Computed values

monoclinic Au7In2Ga2 [C2/m] was studied in PBEsol, where its lattice constant a equals 12.03 Å, its lattice constant b equals 8.862 Å, its lattice constant c equals 4.220 Å, its density equals 13.60 g/cm³, its mean distance to the nearest neighbour equals 2.625 Å and its β of the conventional cell equals 108.4 °.